{"formula": "TlPbAcBr₆", "sg": "P4₂nm", "xc": "r²SCAN+rVV10", "average Bader volume of Tl [Å^3]": 32.4, "average Bader volume of Pb [Å^3]": 25.6, "average Bader volume of Ac [Å^3]": 26.0, "average Bader volume of Br [Å^3]": 44.0}
{"formula": "Ba₅SrMg₆", "sg": "Immm", "xc": "r2SCAN", "average Bader volume of Ba [Å^3]": 36.5, "average Bader volume of Sr [Å^3]": 26.8, "average Bader volume of Mg [Å^3]": 47.3}
{"formula": "Sc3AlC4", "sg": "Immm", "xc": "r2SCAN", "average Bader volume of Sc [Å^3]": 9.7, "average Bader volume of Al [Å^3]": 7.7, "average Bader volume of C [Å^3]": 13.9}
{"formula": "Ag₄PoSe", "sg": "Amm2", "xc": "r2SCAN", "average Bader volume of Ag [Å^3]": 20.9, "average Bader volume of Po [Å^3]": 32.5, "average Bader volume of Se [Å^3]": 24.3}
{"formula": "ScZn₁₁Ga", "sg": "C2/m", "xc": "r2SCAN", "average Bader volume of Sc [Å^3]": 12.9, "average Bader volume of Zn [Å^3]": 14.9, "average Bader volume of Ga [Å^3]": 16.2}
{"formula": "CaYAgTe₃", "sg": "Cmcm", "xc": "r²SCAN+rVV10", "average Bader volume of Ag [Å^3]": 21.9, "average Bader volume of Ca [Å^3]": 15.5, "average Bader volume of Y [Å^3]": 16.3, "average Bader volume of Te [Å^3]": 40.6}
{"formula": "Mo₂Co₆P₃", "sg": "Pmmn", "xc": "r2SCAN", "average Bader volume of Mo [Å^3]": 13.2, "average Bader volume of Co [Å^3]": 10.1, "average Bader volume of P [Å^3]": 12.9}
{"formula": "NbV2Ga", "sg": "P4/mmm", "xc": "r2SCAN", "average Bader volume of Nb [Å^3]": 17.5, "average Bader volume of V [Å^3]": 12.6, "average Bader volume of Ga [Å^3]": 17.9}
{"formula": "ScZr₂Zn₂", "sg": "Cmcm", "xc": "r2SCAN", "average Bader volume of Sc [Å^3]": 12.8, "average Bader volume of Zr [Å^3]": 20.4, "average Bader volume of Zn [Å^3]": 21.9}
{"formula": "Cd₂As₃At", "sg": "C2/c", "xc": "r²SCAN+rVV10", "average Bader volume of Cd [Å^3]": 21.5, "average Bader volume of As [Å^3]": 25.2, "average Bader volume of At [Å^3]": 43.6}
{"formula": "Sr₂Ag₃AuIn₄", "sg": "P4̄m2", "xc": "r2SCAN", "average Bader volume of Sr [Å^3]": 21.1, "average Bader volume of Ag [Å^3]": 26.4, "average Bader volume of Au [Å^3]": 28.9, "average Bader volume of In [Å^3]": 25.8}
{"formula": "Chevrel-phase BaMo₆Se₈", "xc": "r2SCAN", "average Bader volume of Ba [Å^3]": 26.6, "average Bader volume of Mo [Å^3]": 14.4, "average Bader volume of Se [Å^3]": 28.1}
{"formula": "ordered Ba₁.₅Sr₀.₅PaN₃", "sg": "C2/m", "xc": "r2SCAN", "average Bader volume of Ba [Å^3]": 24.7, "average Bader volume of Sr [Å^3]": 17.7, "average Bader volume of Pa [Å^3]": 17.5, "average Bader volume of N [Å^3]": 16.8}
{"formula": "Y3PtGa5", "sg": "P-62m", "xc": "r2SCAN", "average Bader volume of Y [Å^3]": 15.8, "average Bader volume of Pt [Å^3]": 25.5, "average Bader volume of Ga [Å^3]": 20.9}
{"formula": "C₇H₅Cl₆OSb", "sg": "P2₁/m", "xc": "r²SCAN+rVV10", "average Bader volume of Sb [Å^3]": 11.9, "average Bader volume of H [Å^3]": 6.4, "average Bader volume of C [Å^3]": 10.7, "average Bader volume of O [Å^3]": 14.7, "average Bader volume of Cl [Å^3]": 31.0}
{"formula": "KOsOF4", "sg": "C2/m", "xc": "r2SCAN", "average Bader volume of K [Å^3]": 18.6, "average Bader volume of Os [Å^3]": 10.5, "average Bader volume of O [Å^3]": 12.7, "average Bader volume of F [Å^3]": 14.4}